Simulation summary

r2SCAN gives the Pd1 Si1 Sr1(110) surface (P213, no. 198) an electron work function of 2.53 eV.